* 4H-SiC (space group P6_3mc), Fe dopant on a Si site (FeSi), 4H phase, S = 3/2 center at the Si h site, net charge +1 e, local symmetry close to C_3v: PBEsol on HSE06 geometries (remark: the ground state is unsure; not a gapped ground state in this method) net unpaired spin on all carbon atoms combined 0.20 electrons, net unpaired spin on all iron atoms combined 2.52 electrons, net unpaired spin on all silicon atoms combined 0.28 electrons